Calculated properties

[rev-vdW-DF2] Mo2WTe6 [C2/m, monoclinic]: density of states within about 0.2 eV of the Fermi level = 0.613 states/eV per atom